Calculated properties

r²SCAN+rVV10 gives Os/AlN(10-10) (single adatom, bare surface) (remark: functionals disagree on its spin) a shortest adatom–N bond length at the saddle point of the hop with the lowest activation energy of 1.90 Å, an adatom z coordinate at the saddle point of the easiest hop, with the clean surface's topmost atom at z = 0 of 1.52 Å, an atoms-in-molecules (AIM) charge at the saddle point of the minimum-barrier hop of -0.51 e and a magnitude of the adatom's Hirshfeld spin moment at the transition state of the lowest-barrier hop of 1.79 μ_B.